Computed values

compound; symmetry; method; Ni magnetic moment [μ_B]
RbNiSbF6; P3; r2SCAN+U; 1.73